Simulation summary

Formula; Symmetry; Theory; Total magnetic moment per atom [μB/atom]
Cu4Ba2Te4O11Cl4; P-1; DFT-r2SCAN; 0.00
YCoB2; Pnma; DFT-r2SCAN; 0.00
RhTlCsF6; P312; DFT-r2SCAN; 0.00
AmMoP2O8; C2/m; r2SCAN+U; 0.00
PdCu2AgCl8; P2/m; r2SCAN+U+rVV10; 0.00
CoPdPt2; P4/mmm; DFT-r2SCAN; 0.77
Rb5Np2O8(O2)2; C2/m; DFT-r2SCAN; 0.05
PdBa4; P2/m; r2SCAN+rVV10; 0.06